First-principles data

- Cs3RbC4N4 [Fmm2]: PBEsol formation enthalpy -0.2 eV atom⁻¹
- MgCd3Ge2O8 [R-3m]: PBEsol formation enthalpy -1.6 eV atom⁻¹
- GdY3Ir6Ga2 [R3m]: HSE06 formation enthalpy -0.9 eV atom⁻¹
- MgCo2B2 [I4/mmm]: PBEsol formation enthalpy -0.3 eV atom⁻¹
- YPt5Te [P4/mmm]: vdW-DF3-opt2 formation enthalpy -0.6 eV atom⁻¹
- Cs3AuC4N4 [R3c]: optB86b-vdW (remark: doubtful: it includes the strain energy of another functional's geometry) formation enthalpy -0.2 eV atom⁻¹
- Ti2NiAg [P4/mmm]: vdW-DF-cx (remark: doubtful: it includes the strain energy of another functional's geometry) formation enthalpy -0.2 eV atom⁻¹
- CoAl2 [Fm-3m]: SCAN+rVV10 formation enthalpy -0.3 eV atom⁻¹
- RbLiI2 [Cmcm]: r2SCAN+D3(BJ) formation enthalpy -1.7 eV atom⁻¹
- Sr2AuIn3 [Cm]: LDA (remark: doubtful: it includes the strain energy of another functional's geometry) formation enthalpy -0.6 eV atom⁻¹
- FeCoB [Ima2]: r²SCAN formation enthalpy -0.2 eV atom⁻¹
- RhZnCu4 [F-43m]: HSE06 formation enthalpy 0.0 eV atom⁻¹
- Nb5TiCN5 [P3m1]: rev-vdW-DF2 (remark: doubtful: it includes the strain energy of another functional's geometry) formation enthalpy -1.2 eV atom⁻¹
- Ti5Pt [Cmmm]: MACE-MPA-0 (machine-learned potential) formation enthalpy -0.4 eV atom⁻¹
- Mg3Cd3S4Te2 [P3m1]: HSE06 formation enthalpy -1.0 eV atom⁻¹
- Y2Sc2AlN5 [R3m]: PBEsol formation enthalpy -1.7 eV atom⁻¹
- Hf3ZrN4 [Pmmm]: r2SCAN-L formation enthalpy -1.9 eV atom⁻¹
- MgCdZnTe3 [P63mc]: r²SCAN formation enthalpy -0.7 eV atom⁻¹
- LaPb2 [I41/amd]: LDA formation enthalpy -0.4 eV atom⁻¹; vs measured: LaPb2 (phase not stated): formation enthalpy = -180.8 kJ/mol (direct isoperibol calorimetry)
- GaBNAs [P-6m2]: LDA (remark: doubtful: it includes the strain energy of another functional's geometry) formation enthalpy 0.1 eV atom⁻¹
- LuHfN [P-6m2]: PBEsol formation enthalpy -1.2 eV atom⁻¹
- BaSr3Bi2In2S10 [Cm]: r²SCAN formation enthalpy -1.5 eV atom⁻¹
- Pb5SiC2 [R3m]: r²SCAN formation enthalpy 0.9 eV atom⁻¹
- Y2Pt3PdZn2 [P3m1]: HSE06 (remark: doubtful: it includes the strain energy of another functional's geometry) formation enthalpy -1.1 eV atom⁻¹